1. N occupying the oxygen site in a-InGaZnO$_{4}$, charge +1, as N bonded to an O, with O bonded to Ga at 2.04 Å, In at 2.24 Å, and N bonded to Ga at 1.93 Å, Zn at 1.99 Å, In at 2.29 Å: DFT (r2SCAN) (remark: a learned potential made the glass) O-N bond length 1.525 Å, highest harmonic wavenumber of the defect's atoms, with the host held 769 cm-1, Bader charge of that O -0.91 e, Bader charge of that N -0.90 e
2. methylated amorphous SiO$_{2}$ as a model for SiOCH, with 2.8 Si–CH$_{3}$ nm⁻² and 1.4 OH nm⁻², bis(cyclopentadienyl)ruthenium adsorbed, 1.45 nm² supercell: transition-state theory on HSE06-D3(BJ)//r2SCAN+rVV10 (remark: not checked against measurements; one patch of a glass that a learned potential made; the slab may have a lower form) Arrhenius activation energy of molecular desorption (250 °C) 0.72 eV, log10 of the rate constant of molecular desorption in s⁻¹ (150 °C) 8.0, log10 of the rate constant of molecular desorption in s⁻¹ (250 °C) 9.6, log10 of the rate constant of molecular desorption in s⁻¹ (350 °C) 10.7, log10 of the rate constant of molecular desorption in s⁻¹ (450 °C) 11.5